Simulation summary

crystal; symmetry; system; functional; result
La2GeMoO8; I-4; (001) biaxial strain, ε = +2.4%; DFT (PBEsol); static dielectric constant 18.0
Cs2H2FBr3; Fmm2; -; HSE06 hybrid DFT; "density 3.257 g/cm³; mean distance to the nearest neighbour 2.058 Å; lattice constant a 9.229 Å; lattice constant b 10.69 Å; lattice constant c 10.88 Å; mean distance from the Br site to its first shell of neighbours 1.825 Å"